DFT results

siderite (FeCO3) (R-3c), -2% biaxial strain in the (11-20) plane by DFT (r2SCAN) => net magnetic moment μ 0.8 μ_B/atom
Rb2MnF6 (Fm-3m), -1.6% biaxial strain in the (111) plane by DFT (r2SCAN) => net magnetic moment μ 0.3 μ_B/atom
VCuBr$_2$F (P2/m) by LAK => net magnetic moment μ 0.6 μ_B/atom
MoFe2B4 (Immm) by LAK (remark: doubtful: the run may have ended in a false, metastable or unconverged electronic or spin state) => net magnetic moment μ 0.5 μ_B/atom
Ti-Fe-Co-Ni compound TiFe$_2$Co$_2$Ni$_7$ (P$\bar{4}$m2), using the MnFe$_2$Co$_2$Ni$_7$ cell parameters by DFT-PBEsol => net magnetic moment μ 0.9 μ_B/atom
Fe-Pd-Cu-Al compound FePd$_3$Cu$_3$Al (P$\bar{4}$m2) by DFT-PBEsol => net magnetic moment μ 0.5 μ_B/atom
scandium vanadium niobium oxide (ScVNb$_2$O$_8$) (C222) by DFT-PBEsol => net magnetic moment μ 0.1 μ_B/atom
lanthanum manganese iron silicide (La$_4$Mn$_3$FeSi$_4$) (Pmm2) by PW91 => net magnetic moment μ 0.4 μ_B/atom